Computed values

interstitial Sn atom in amorphous SiOC with 9% C and no H, E_F = E_CBM − E_g/2; PBEsol on r²SCAN geometries (remark: not checked against measurements; the glass is a bond-switching model; no lower charge was tried); energetically favored charge state 0.00 e
the reaction MoCl4* → MoCl3* + Cl* on Mo(110) precovered with 7.1 NH per nm², 1.12 nm² cell; harmonic transition-state theory on rev-vdW-DF2 (remark: this method missed its lab check on clean surfaces' barriers; the layer rearranges into a higher form than its reference, and a lower one may exist; it may split as it lands; the layer has a lower arrangement that the search missed; the search may have missed a lower arrangement of the layer; may be too fast, as any rise to the separated fragments isn't counted); log10(k_f/s⁻¹) at 200 °C 9.4; log10(k_f/s⁻¹) at 300 °C 9.9; log10(k_f/s⁻¹) at 400 °C 10.3
SiO2/Si(001), Si dangling bond (backed by three Si, a centre of the Pb family) near the interface, 0.9 Å into the Si from interface 1, total charge 0, reaction: Si-H + HF → Si-F + H2; r2SCAN meta-GGA (remark: one path at one site in one model; only H's modes are counted; not checked against measurements); ΔZPE of the forward barrier for H -0.125 eV; zero-point correction to the forward migration or reaction barrier for ²H -0.089 eV; zero-point vibrational energy correction to the reverse activation barrier, ordinary hydrogen (¹H) 0.013 eV; change in reverse barrier height due to zero-point energy, D case 0.010 eV; ΔZPE of reaction for H -0.139 eV; ZPE(final state) − ZPE(initial state), D isotope -0.098 eV
O vacancy near the HfO2/SiO2/Si0.75Ge0.25(001) interface (Si0.75Ge0.25 strained to Si), 0.9 Å from the upper (001) face of Si0.75Ge0.25, interface 1, into amorphous SiO2, 2 Si bonded; TASK (remark: one site in one model; shallow levels aren't counted); charge state with the lowest formation energy at every Fermi level in the Si0.75Ge0.25 gap 0.00 e
amorphous In-Ga-O with In:Ga = 2:1, O atom (bonded to 3 In and 1 Ga; 3.83 Å from the defect) at an O vacancy holding one H (charge -1; as H on metal; the missing O was bonded to 1 In and 2 Ga; nearest metals In at 1.7 Å, Ga at 1.9 Å, Ga at 2.4 Å, In at 3.2 Å and Ga at 3.4 Å); r2SCAN meta-GGA (remark: such values missed their lab check; a learned potential made the glass; it may ionize in a larger cell; metals trap two of the electrons, and in HSE06 such forms are almost never as stable as charge +1); C_Q (e²qQ/h) of ¹⁷O -2.93 MHz; asymmetry parameter η of the electric field gradient tensor 0.34
gas-phase dissociative electron attachment e⁻ + Y(NEtMe)2(OH) → Y(NEtMe)2 + OH⁻; r²SCAN-D4//ωB97X-D3(BJ) (remark: not checked against measurements); reaction threshold energy from thermochemistry at 0 K 3.64 eV
bare α-Al2O3(0001), adsorbed product of the step SiH3* → SiH2* + H* (earlier: SiH3(NiPr2) dissociates at its bond to NiPr2), coverage 0.73 per nm²; r²SCAN on r²SCAN+rVV10 geometries (remark: the product may have lower forms); vacuum-level shift upon adsorption (vs. the adsorbate-free surface) 0.28 eV
an intermediate of the gas-phase ligand exchange ReCl5 + AlI3 → ReCl4I + AlClI2, triplet, with both the old and the new bonds; ωB97M-V//ωB97X-D3(BJ) (remark: not checked against measurements; strong spin-orbit coupling is left out); relative enthalpy ΔH at 298 K (isolated reactants taken as zero) -94.6 kJ/mol
gas-phase oxidative-addition pathway from NiCl2 + CH4 to NiH(CH3)Cl2; ωB97M-V//ωB97X-D3(BJ) (ωB97X-V for some structures) (remark: this method missed its lab check on transition metals' reaction enthalpies; a species has a lower, rearranged form); ΔH of reaction at 298 K 185.0 kJ/mol; free enthalpy of reaction Δ_rG at 100 °C and 1 bar 230.2 kJ/mol; free enthalpy of reaction Δ_rG at 200 °C and 1 bar 241.6 kJ/mol; free enthalpy of reaction Δ_rG at 300 °C and 1 bar 252.5 kJ/mol; free enthalpy of reaction Δ_rG at 400 °C and 1 bar 263.0 kJ/mol
amorphous In-Zn oxide (In:Zn = 1:3), O atom (bonded to 1 In and 3 Zn at 1.91 to 2.22 Å), defect-free, quenched sample 6; HSE06 on r²SCAN geometries (remark: such values missed their lab check; a learned potential made the glass); C_Q (e²qQ/h) of ¹⁷O -2.64 MHz
CuAl2 (I4/mcm), C16 structure; r2SCAN meta-GGA; q_Bader(Al), site coordinated by 4 Cu + 7 Al 1.03 e; Bader charge of Cu on the site with 2 Cu and 8 Al neighbors -2.06 e
Si–N bond-breaking reaction in the etching of SiCN by aqueous HF2⁻ with NH4⁺, modeled by the Si(CH3)(NH2)2-NHSiH3 cluster, associative mechanism, 3 additional explicit waters, preformed etchant complex at 1 mol/L; r²SCAN-D4/SMD//B3LYP-D4 (remark: this method missed its lab check); Gibbs free energy of the reactant complex relative to the separated reactants at 25 °C -1.4 kJ/mol; free energy of the Si–F bond-forming transition state TS1 relative to the isolated reactants at 25 °C 18.6 kJ/mol; Gibbs energy change from the separated reactants to the first intermediate (adduct) at 25 °C -35.9 kJ/mol; ΔG‡(TS2, H transfer) measured from the separated reactants at 25 °C -28.5 kJ/mol; Gibbs free energy of the second intermediate (adduct) relative to the separated reactants at 25 °C -29.0 kJ/mol; Gibbs energy ΔG of transition state 3 (silicon–fluorine bond formation) at 25 °C with respect to the reactants at infinite separation -6.2 kJ/mol
interstitial H in amorphous In-Sn-O with an In/Sn atomic ratio of 9/1, Q = +1, μ_3-hydroxo, r(In–O) = 2.11, 2.35 Å, r(Sn–O) = 2.34 Å, shortest r(H···O′) = 1.4 Å; r2SCAN meta-GGA (remark: a learned potential made the glass; this method's wavenumbers just missed their lab check); calculated harmonic O-H stretch frequency 2121 cm⁻¹; O–H distance 1.048 Å; net atomic charge of H from Bader analysis 0.62 e
gaseous SnH3Cl, name: chlorotrihydridotin; binary-encounter-Bethe (BEB) theory on G0W0 levels//ωB97X-D3(BJ) (remark: this method missed its lab check); maximum total electron ionization cross section σ_max 8.81 Å²
an As vacancy near the interface of pseudomorphic In0.5Al0.5As on In0.5Ga0.5As(001), 6.6 Å into the In0.5Ga0.5As from interface 1, at a site bonded to 2 Ga + 2 In; HSE06 hybrid DFT (remark: one site in one model; this method missed its lab check); isotropic part of the 69Ga hyperfine tensor at the atom with the largest spin, charge state 0 1939.7 MHz
zircon (ZrSiO4), complex formed by F incorporated on the O sublattice and La incorporated on the Zr sublattice, charge +1, spin 1/2, about C1 symmetry, nucleus: La with 7 O at 2.25 to 2.46 Å and 1 F at 2.41 Å, part of the defect, 4.87 Å from the atom with the most spin; PBEsol on HSE06 geometries (remark: the defect's images may have set the spin's place; the isotropic part lacks core polarization); ¹³⁹La isotropic hyperfine coupling constant 3.86 MHz; b(¹³⁹La) (A∥ = a_iso + 2b) 14.0 MHz
CuAu-I ordered In0.5Ga0.5As, complex formed by Be incorporated on the Ga sublattice and Si incorporated on the In sublattice, In and Ga in alternate (001) planes (the real alloy is mostly random), charge 0, C1 symmetry, local vibrational mode: the 3rd highest of 6, shared by the defect's Be and Si; PBEsol at r²SCAN's lattice; harmonic vibrational frequency (64-site supercell, single k-point) 384 cm⁻¹
wurtzite Al0.75Sc0.25N with O on 6.25% of the anion sites and compensating vacancies on 2.08% of the cation sites, (0001) film at +2% biaxial strain, one quasi-random Al35Sc12N45O3 cell, uniform polarization reversal through the layered hexagonal structure; DFT-LDA (remark: not checked against measurements); ferroelectric switching energy barrier 119.0 meV per formula unit; ΔE between final and initial polarization states, E_final − E_initial, with dopants kept on their original sites 8.2 meV per formula unit
unmodified platinum (111), ordered monolayer of the phosphonic acid C11H25O3P (R-PO(OH)2 → RPO3H* + ½ H2, R = undecyl); optB88-vdW on rev-vdW-DF2 geometries (remark: not checked against measurements; a small difference, which magnifies errors; at one density or more, includes a rearrangement of the surface); differential reaction energy per molecule from 4.28 to 5.00 molecules/nm² (negative = favorable) -2.5 eV
rearranged form of fluorinated β-Ga2O3(010), with terminal F and bridging F, after replacing 0.7 O per nm² by 2 F each, removal of one surface atom as GaF3(g), 1.37 nm² cell; RPBE//r²SCAN+rVV10 (remark: not checked against measurements; a rebuilt layer, which a real surface needn't reach; an upper bound); removal energy at the easiest site found, with any ligands taken from the surface 2.74 eV
Si dangling bond with N_3 back-bonding and an added O, near the Si3N4/GaN interface on the polar faces, GaN(000-1)/a-Si3N4, N face, interface 2, distance 1.0 Å into a-Si3N4; r2SCAN meta-GGA (remark: one site in one model; shallow levels aren't counted; a lower structure may be missing; the passivant also bonds to other atoms; its rebonding leaves an atom further out short of a bond); equilibrium charge state with E_F = E_VBM of GaN 1 e; lowest-energy charge state with the Fermi level at the GaN CBM -1 e
the aqueous cleavage of the Si-O bond of Si(OH)2F-OSi(OH)3 (a cluster model of SiO2) by acid hydrolysis with H3O⁺, 2 further explicit waters, etchant at 1 mol/L, associative path; ωB97M-V/SMD//B3LYP-D4 (remark: this method missed its lab check; in ωB97M-V/SMD it lies below a neighboring minimum, so is no barrier from that side; probably too high, as the hydronium must stay beside the bond); relative Gibbs energy of TS3 (Si-O scission and H transfer, 25 °C, separated reactants = 0) 77.8 kJ/mol
the reaction NiCp2(g) + 10 HCOOH(g) → Ni(s) + 20 CO(g) + 15 H2(g); ωB97M(2) with measured sublimation enthalpies (remark: the same calculation in ωB97M-V missed its lab check); reaction enthalpy at 298 K 13.95 eV
amorphous InGaZnO4 slab bearing 6.9 OH per square nanometer of surface, band of the O-H stretch of hydrogen-bonded OH bonded to In and Zr (one mode per cell) at the reacting site before the step O-ZrCl3* + H2O → O-ZrCl2(OH)* + HCl (earlier: ZrCl4 binds at O-H and loses Cl as HCl), cell area 1.2 nm²; rev-vdW-DF2 (remark: not checked against measurements; one small patch, and a learned potential made the glass; other bonds also changed, which the equation doesn't show); infrared band strength per cell for out-of-plane polarisation 420 km/mol
amorphous In-Ga-O with In:Ga = 1:5, O atom (bonded to 3 Ga; 3.90 Å from the defect) at interstitial H (charge +1; as a hydroxyl; nearest metals Ga at 2.5 Å, Ga at 2.6 Å, In at 2.7 Å, Ga at 3.2 Å and Ga at 3.4 Å); LAK on r²SCAN geometries (remark: such values missed their lab check; a learned potential made the glass; includes a lasting rearrangement of the glass); C_Q (e²qQ/h) of ¹⁷O 3.54 MHz
otherwise uncovered (10-10) surface of GaN, reaction NH3(g) + CH3* → NH2* + CH4(g) (exchange with a surface group; the molecule's H atom bonds to the surface group's C atom, and the rest of the molecule stays on the surface) at a surface B atom next to N, neighbouring N atom carrying H, lateral cell area 1.32 nm²; r²SCAN+rVV10; net charge of the reacting B atom from Bader analysis of the transition state 2.15 e; net charge of the reacting C atom from Bader analysis of the transition state -0.41 e; net charge of the reacting N atom from Bader analysis of the transition state -1.25 e; net charge of the reacting H atom from Bader analysis of the transition state 0.38 e
Ag(111) surface carrying 6.9 adsorbed bromine atoms per nm², with no termination before adsorption, removal of one surface atom as Ag(g), 0.86 nm² surface cell; rev-vdW-DF2//r²SCAN+rVV10 (remark: not checked against measurements; a rebuilt layer, which a real surface needn't reach; an upper bound); removal energy at the easiest site found, with any ligands taken from the surface 2.80 eV
anatase TiO2 with 1 Dy for Ti and 1 Ta for Ti in 16 formula units, lowest arrangement found, stress-free, space group P1, the ideal anatase cell's axes a ≤ b, single domain at 0 K and fixed strain; DFT-LDA (remark: the same calculation in r2SCAN+rVV10 missed its lab check; a very soft mode makes the permittivity uncertain along one axis; the cell is polar, so this may be a frozen ferroelectric's response); minimum eigenvalue of the total (electronic + ionic) dielectric tensor 24.9; second-largest eigenvalue of the total (electronic + ionic) dielectric tensor 49.6; maximum static dielectric eigenvalue ε_max 110
vacant O site near the boundary between non-crystalline HfO2 and non-crystalline SiO2 (model 2), 1.2 Å into the amorphous SiO2 from interface 1, total charge 0, reaction: Si-Si + HF → Si-F + H-Si; r2SCAN meta-GGA (remark: one path at one site in one model; an end point may not be fully relaxed; may include a change elsewhere in the stack; the reactants have a lower arrangement; the products have a lower arrangement; only H's modes are counted; not checked against measurements); ΔZPE of the forward barrier for H -0.140 eV; zero-point correction to the forward migration or reaction barrier for ²H -0.099 eV; zero-point vibrational energy correction to the reverse activation barrier, ordinary hydrogen (¹H) -0.107 eV; change in reverse barrier height due to zero-point energy, D case -0.076 eV; ΔZPE of reaction for H -0.033 eV; ZPE(final state) − ZPE(initial state), D isotope -0.023 eV
reaction CO* → C* + O* on Si-terminated tetragonal WSi2(112) precovered with 9.6 CO per nm², surface cell area 1.24 nm²; rev-vdW-DF2 (remark: the layer has a lower arrangement that the search missed; the surface itself rearranges; the search may have missed a lower arrangement of the layer; may include a further rebuilding of the surface; the layer is metastable); C-O bond length in the transition state (breaking bond) 1.92 Å; magnitude of the TS imaginary frequency with the slab atoms held fixed 234 cm⁻¹; Q_ads^TS (Bader, net) -3.06 e; E_ZPE(TS) − E_ZPE(IS) -0.04 eV
antipolar orthorhombic Pbca Hf0.75Zr0.25O2 with a scandium cation fraction of 12.5% and a compensating oxygen-vacancy concentration of 3.12% of O sites, fully relaxed Hf21Zr7Sc4O62 supercell, one special quasi-random structure; HSE06 on r²SCAN+rVV10 geometries (remark: not checked against measurements); ΔE_HOMO relative to the polar Pca2_1 phase, aligned at the anions -0.08 eV; conduction band edge relative to that of the polar Pca21 phase, with levels aligned at the anions -0.22 eV
rutile SnO2, Ag incorporated on the Sn sublattice, spin-polarized, total moment 2 μB at charge state -1 and 1 μB at charge state -2; r2SCAN meta-GGA (remark: one charge would lose its carrier to a band; such barriers missed their lab check, and real ones can be far lower); ΔE_b for electron capture, q = -1 (classical, from potential energy curves along the configuration coordinate) 0.48 eV; classical activation energy for hole capture at charge -2, from the CC diagram 0.85 eV